Simulation summary

r2SCAN gives Cs2YCd3F12 (R-3m) an average volume of cesium atoms by Bader partitioning of 42.5 Å³, an average volume of yttrium atoms by Bader partitioning of 12.4 Å³, an average volume of cadmium atoms by Bader partitioning of 13.6 Å³ and an average volume of fluorine atoms by Bader partitioning of 17.6 Å³.
r2SCAN predicts that Ta8Nb2Al (P-1) has an average volume of tantalum atoms by Bader partitioning of 18.3 Å³, an average volume of niobium atoms by Bader partitioning of 17.0 Å³ and an average volume of aluminum atoms by Bader partitioning of 15.5 Å³.
r2SCAN predicts that CePaN2 (R-3m) has an average volume of cerium atoms by Bader partitioning of 19.5 Å³, an average volume of protactinium atoms by Bader partitioning of 17.8 Å³ and an average volume of nitrogen atoms by Bader partitioning of 13.0 Å³.
r2SCAN gives YHfAu6 (Pmm2) an average volume of yttrium atoms by Bader partitioning of 13.5 Å³, an average volume of hafnium atoms by Bader partitioning of 13.1 Å³ and an average volume of gold atoms by Bader partitioning of 20.7 Å³.
r2SCAN+rVV10 predicts that Al7Te10 (R32) has an average volume of aluminum atoms by Bader partitioning of 8.9 Å³ and an average volume of tellurium atoms by Bader partitioning of 47.9 Å³.
r2SCAN predicts that CoPt3 (Cmmm) has an average volume of cobalt atoms by Bader partitioning of 10.3 Å³ and an average volume of platinum atoms by Bader partitioning of 16.0 Å³.
r2SCAN gives Na2Rh2NpS6 (C2/m) an average volume of sodium atoms by Bader partitioning of 9.6 Å³, an average volume of rhodium atoms by Bader partitioning of 14.1 Å³, an average volume of neptunium atoms by Bader partitioning of 18.6 Å³ and an average volume of sulfur atoms by Bader partitioning of 26.6 Å³.
r2SCAN gives Cu8Ag (Immm) an average volume of copper atoms by Bader partitioning of 11.7 Å³ and an average volume of silver atoms by Bader partitioning of 15.8 Å³.
r2SCAN gives Nb2Co3Ir (P63/mmc) an average volume of niobium atoms by Bader partitioning of 13.8 Å³, an average volume of cobalt atoms by Bader partitioning of 11.7 Å³ and an average volume of iridium atoms by Bader partitioning of 19.1 Å³.
r2SCAN+rVV10 predicts that C20H18Fe3N4O18 (P-1) has an average volume of nitrogen atoms by Bader partitioning of 12.0 Å³, an average volume of hydrogen atoms by Bader partitioning of 2.7 Å³, an average volume of iron atoms by Bader partitioning of 9.5 Å³, an average volume of carbon atoms by Bader partitioning of 7.4 Å³ and an average volume of oxygen atoms by Bader partitioning of 15.6 Å³.
r2SCAN+U predicts that NiPd2F9 (P321) has an average volume of nickel atoms by Bader partitioning of 9.4 Å³, an average volume of palladium atoms by Bader partitioning of 11.2 Å³ and an average volume of fluorine atoms by Bader partitioning of 13.6 Å³.
r2SCAN gives Tl2BaCeF8 (Pmmm) an average volume of thallium atoms by Bader partitioning of 29.3 Å³, an average volume of barium atoms by Bader partitioning of 24.4 Å³, an average volume of cerium atoms by Bader partitioning of 15.2 Å³ and an average volume of fluorine atoms by Bader partitioning of 15.4 Å³.